Calculated properties

TaSn2 [Fddd, orthorhombic], structure optimized with r2SCAN, axes chosen so that c > b > a; r2SCAN with spin–orbit coupling + Boltzmann transport with a constant relaxation time (remark: the same calculation in r2SCAN missed its lab check on Hall coefficients for a constant mean free path); weak-field ordinary Hall coefficient at 295 K with the magnetic field along the a axis -4.48 ×10⁻¹⁰ m³/C; 295 K ordinary Hall coeff. (low field, B along b, − for electrons, + for holes) -4.25 ×10⁻¹⁰ m³/C; low-field ordinary Hall coefficient R_H at 295 K for B ∥ c -2.87 ×10⁻¹⁰ m³/C; ordinary Hall effect (OHE) coefficient averaged over orientations at 295 K (weak field, negative for electrons) -3.87 ×10⁻¹⁰ m³/C
YPt2In [P6_3/mmc, hexagonal], DFT-r2SCAN optimised crystal structure; HSE06 + Boltzmann transport with a constant mean free path (remark: the same calculation in r2SCAN missed its lab check; the mean Hall coefficient's sign depends on the scattering that is assumed); weak-field ordinary Hall coefficient at 295 K with the magnetic field along the a axis -2.10 ×10⁻¹⁰ m³/C; low-field ordinary Hall coefficient R_H at 295 K for B ∥ c -0.390 ×10⁻¹⁰ m³/C; ordinary Hall effect (OHE) coefficient averaged over orientations at 295 K (weak field, negative for electrons) -1.53 ×10⁻¹⁰ m³/C
filled beta-Mn-type Mo3Ni2N, DFT-r2SCAN optimised crystal structure; LAK + Boltzmann transport with a constant mean free path (remark: the same calculation in r2SCAN missed its lab check; may not be converged); low-field Hall coefficient R_0 at T = 295 K 2.45 ×10⁻¹⁰ m³/C
LiIr [P-6m2], r2SCAN structure; LAK + Boltzmann transport with a constant mean free path (remark: the same calculation in r2SCAN missed its lab check; so anisotropic that a polycrystal's value can lie far from the mean; numerically unsure, as it hardly conducts in one direction); weak-field ordinary Hall coefficient at 295 K with the magnetic field along the a axis 1.20 ×10⁻¹⁰ m³/C; low-field ordinary Hall coefficient R_H at 295 K for B ∥ c 1.13 ×10⁻¹⁰ m³/C; ordinary Hall effect (OHE) coefficient averaged over orientations at 295 K (weak field, negative for electrons) 1.18 ×10⁻¹⁰ m³/C
GaNb4S8 [F-43m, cubic], DFT-r2SCAN optimised crystal structure; LAK + Boltzmann transport with a constant mean free path (remark: the same calculation in r2SCAN missed its lab check); low-field Hall coefficient R_0 at T = 295 K -9.10 ×10⁻¹⁰ m³/C
B2 ScPt [Pm-3m, cubic], DFT-r2SCAN optimised crystal structure; PBEsol + Boltzmann transport with a constant mean free path (remark: the same calculation in r2SCAN missed its lab check; the lattice has imaginary phonons at 295 K in one or more functionals); low-field Hall coefficient R_0 at T = 295 K -0.500 ×10⁻¹⁰ m³/C
TiCu2P [I41/amd], r2SCAN structure; LAK + Boltzmann transport with a constant relaxation time (remark: the same calculation in r2SCAN missed its lab check on Hall coefficients for a constant mean free path; the mean Hall coefficient's sign depends on the scattering that is assumed); weak-field ordinary Hall coefficient at 295 K with the magnetic field along the a axis 1.12 ×10⁻¹⁰ m³/C; low-field ordinary Hall coefficient R_H at 295 K for B ∥ c -0.468 ×10⁻¹⁰ m³/C; ordinary Hall effect (OHE) coefficient averaged over orientations at 295 K (weak field, negative for electrons) 0.592 ×10⁻¹⁰ m³/C
Ti2PbC [P6_3/mmc, hexagonal], DFT-r2SCAN optimised crystal structure; HSE06 + Boltzmann transport with a constant relaxation time (remark: the same calculation in r2SCAN missed its lab check on Hall coefficients for a constant mean free path; so anisotropic that a polycrystal's value can lie far from the mean); weak-field ordinary Hall coefficient at 295 K with the magnetic field along the a axis -4.72 ×10⁻¹⁰ m³/C; low-field ordinary Hall coefficient R_H at 295 K for B ∥ c -1.87 ×10⁻¹⁰ m³/C; ordinary Hall effect (OHE) coefficient averaged over orientations at 295 K (weak field, negative for electrons) -3.77 ×10⁻¹⁰ m³/C